First-principles data

r²SCAN run on HfC [Fm-3m, #225], indium impurity atoms dissolved, chemical potentials bounded by the elemental phases or spontaneous vacancy formation, competing compounds not considered (remark: this method missed its lab check) finished: equilibrium activation energy of diffusion by C vacancies, from its most stable site (Hf-rich) = 3.63 eV, equilibrium activation energy of diffusion by C vacancies, from its most stable site (C-rich) = 7.92 eV
r²SCAN run on TiC [Fm-3m], dissolved Rh, rich limits set by the pure elements or spontaneous vacancies, ignoring other compounds (remark: this method missed its lab check) finished: equilibrium activation energy of diffusion by C vacancies, from its most stable site (Ti-rich) = 3.87 eV, equilibrium activation energy of diffusion by C vacancies, from its most stable site (C-rich) = 6.27 eV
PBEsol on r2SCAN geometries run on WC [P-6m2], dissolved Os, rich limits set by the pure elements or spontaneous vacancies, ignoring other compounds (remark: the same calculation in r2SCAN missed its lab check; this route is in doubt) finished: equilibrium activation energy of diffusion by C vacancies, from its most stable site (W-rich) = 11.64 eV, equilibrium activation energy of diffusion by C vacancies, from its most stable site (C-rich) = 13.11 eV